Computed values

We ran MN12-SX on Sr4Sb2O (I4mm) (+2% uniaxial strain along [001], other dimensions held) and found that its calculated smallest valence-to-conduction band gap at the same k-point is 1.770 eV.
When LiAgB2O4 (I-4) is calculated with DD-r2SCANH, the calculated smallest valence-to-conduction band gap at the same k-point is 6.856 eV.